First-principles data

LiScO2 (I41/amd) / HSE06 / computed bandgap energy 5.75 eV
cubic thallium magnesium fluoride (TlMgF<sub>3</sub>) (Pm-3m, #221) / r2SCAN / computed bandgap energy 4.65 eV